DFT results

V_O at the 180° (100) domain wall in orthorhombic Pca2_1 HfO2, with the tetragonal pattern reversed and the polar layers in register, charge 0, defect at (0.25, 0.75, 0.25) of the non-polar parent's cell, 3-fold O site, one defect per 51 Å² of wall, wall moving with oxygen crossing the cation plane by r²SCAN+rVV10 (remark: not checked against measurements; the wall slides freely from some places) -> E_a for domain-wall motion past the defect (overall, easy direction) 0.416 eV, overall barrier to wall passage through the defect, higher-barrier direction 0.443 eV